First-principles data

Task: estimate the DFT-r2SCAN result for Al_Zn in Zn₂AuMg₃ in P4/mmm (1 out of 8).
Answer: substitution energy E_sub 0.24 eV

Task: estimate the MACE-MPA-0 (machine-learned potential) result for NiPd₂VGe₂ in P-4m2 (remark: doubtful: the cell is unstable against strain in DFT).
Answer: elastic stiffness c44 14.87 GPa, Poisson's ratio (Voigt–Reuss–Hill average) 0.409, longitudinal sound velocity vl (polycrystalline) 4.354 km/s, isotropic aggregate VS 1.710 km/s and Debye temperature from elastic constants 236.5 K

Task: estimate the DFT-r2SCAN result for CuPt₆Co₄Fe in Pmm2.
Answer: heat of formation -0.19 eV per atom

Q: What does HSEsol give for Sn₂Ge₁₃Si in Cm?
A: The D(E) averaged from about 0.4 eV below to about 0.4 eV above EF is 0.025 states/eV per atom.

Task: estimate the MGGAC result for GaPtSr (11-20) in P-6m2 (4.3 Å thin film).
Answer: vacuum work function 3.14 eV

Task: estimate the DFT-HSE06 result for AlGaIn₂S₆ (110) in C2/c (8.3 Å thin film).
Answer: computed band gap 2.80 eV

Q: What does r²SCAN+rVV10 give for Cl_S in stannite copper zinc germanium sulfide (with 3.12% chlorine)?
A: The net spin magnetization integrated over the cell is 1 μ_B and the maximum spin magnetic moment on a single atom is 0.196 μ_B.

Task: estimate the DD-RSH-CAM result for Sc_Y⁰ (site 1 of 2) in InScY₂N₄ in Pmm2 (calculated in a cell of 32 atoms).
Answer: computed largest eigenvalue gap in the neighborhood of the Fermi level 2.029 eV and computed HOMO-LUMO energy gap ΔEHL 2.029 eV

Q: What does optB88-vdW give for CoCrTe₂Br₂ in P-1?
A: The magnetic moment is 0.50 μB per atom.

Q: What does DFT-r2SCAN give for SnSi₃C₂Ge₂ (11-20) in P3m1 (3.6 Å thin film)?
A: The nearest-neighbor distance averaged over all atoms is 2.015 angstrom, the vertical distance between the film's topmost and bottommost nuclei is 2.750 angstrom and the minimum interatomic distance is 1.775 angstrom.

Q: What does DFT-r2SCAN give for W_Zr in WC-type zirconium monotelluride (1 out of 18)?
A: The D(E) averaged from about 0.4 eV below to about 0.4 eV above EF is 0.374 states/eV per atom.

Q: What does DFT-r2SCAN give for HgMgTe₂ (100) in Pmn2₁ (11.5 Å thin film)?
A: The γ_surf is 0.27 J/m2.

Task: estimate the r²SCAN+D3(BJ) result for RhCs₄O₄ (100) in I4/m (4.3 Å thin film) (remark: not the ground state).
Answer: computed band gap 0.92 eV

Task: estimate the DFT-PBEsol result for Bi₃Y₆TeSe₂ (010) in C2/m (6.4 Å thin film).
Answer: vacuum work function 3.40 eV

Task: estimate the rSCAN result for C_O (4-fold site) in post-perovskite magnesium metagermanate in Cmcm (1 out of 30) (remark: doubtful: it includes the strain energy of another functional's geometry).
Answer: substitution energy E_sub 8.49 eV

Q: What does DFT-HSE06 give for a thin film exposing the (110) face of Cu₄Pd₄Mn (approximately 11 Å thick, indexed in the unit cell of the ordered structure)?
A: The D(E) averaged from about 0.2 eV below to about 0.2 eV above EF is 0.240 states/eV per atom, the spin polarisation near the Fermi level is -11.18 % and the maximum spin magnetic moment on a single atom is 4.257 μ_B.

Task: estimate the DFT-PBEsol result for Hᵢ⁰ in CoRuVSi₃ in R3m (relative to the pure elements, supercell of 24 atoms).
Answer: formation enthalpy 0.10 eV

Q: What does DFT-PBEsol give for Pd₈Fe₂Sb in C2/m?
A: The heat of formation is -0.19 eV per atom.

Q: What does MS-PBEl give for Bᵢ⁰ in MoTi₃Si₄ in Cmc2₁ (calculated in a cell of 32 atoms)?
A: The D(E) averaged from about 0.4 eV below to about 0.4 eV above EF is 0.535 states/eV per atom.

Q: What does DFT (LDA) give for GaAl₃Au₄Zr₄ in P-43m (remark: doubtful: it includes the strain energy of another functional's geometry)?
A: The energy relative to the composition-weighted average of ZrAuGa and ZrAuAl in their F-43m forms is -0.128 meV per atom.

Q: What does DFT-r2SCAN give for W_Rh⁰ (site 2 of 2) in Rh₂MoW in Pmm2 (relative to the pure elements, supercell of 32 atoms)?
A: The formation enthalpy is 1.72 eV.

Task: estimate the DFT-HSE06 result for FeNb₈ (001) in Fmmm (6.8 Å thin film).
Answer: computed band gap 0.00 eV

Task: estimate the DFT-PBEsol result for Au₂LiNaBr₄ in P2/m.
Answer: cell volume per atom 29.4 Å^3/atom

Q: What does PET-OMAD-S+D3(BJ) (machine-learned potential) give for V₂Sr₂BaO₈ in R3m?
A: The cell volume per atom is 14.1 Å^3/atom.

Task: estimate the DFT-HSE06 result for Liᵢ⁰ in molybdenum trioxide in Pnna (molybdenum-rich, 32 atoms/cell) (remark: doubtful: it includes the strain energy of another functional's geometry).
Answer: formation enthalpy -2.10 eV

Q: What does r²SCAN+rVV10 give for Ni₂RuW (100) in I-4m2 (7.4 Å thin film)?
A: The D(E) averaged from about 0.2 eV below to about 0.2 eV above EF is 1.023 states/eV per atom.

Task: estimate the PET-OMat-S (machine-learned potential) result for the (100) surface of GaAl4P2As3 in Imm2 (7.9 Å film).
Answer: γ_surf 0.73 J/m2

Q: What does DFT-HSE06 give for L10 titanium aluminide?
A: The D(E) averaged from about 0.4 eV below to about 0.4 eV above EF is 0.578 states/eV per atom.

Task: estimate the DFT-PBEsol result for Pt_Ti in L21 AlCo₂Ti (1 out of 8).
Answer: D(E) averaged from about 0.4 eV below to about 0.4 eV above EF 0.656 states/eV per atom, spin polarisation near the Fermi level 18.38 % and maximum spin magnetic moment on a single atom 0.637 μ_B

Q: What does mBEEF give for AlCdCl₄ in P-1?
A: The computed band gap is 3.37 eV.

Task: estimate the DFT-r2SCAN result for Ca_Sr in Sn₃PdSr in I4mm (1 out of 5).
Answer: D(E) averaged from about 0.4 eV below to about 0.4 eV above EF 0.301 states/eV per atom

Q: What does optB88-vdW give for AlTaCu₁₀Ag₂Rh₂ in Fmm2?
A: The D(E) averaged from about 0.4 eV below to about 0.4 eV above EF is 0.606 states/eV per atom.